DFT results

crystal	symmetry	method	shear modulus [GPa]	Young's modulus [GPa]
Rh2GdS	P4mm, no. 99	r²SCAN	54	143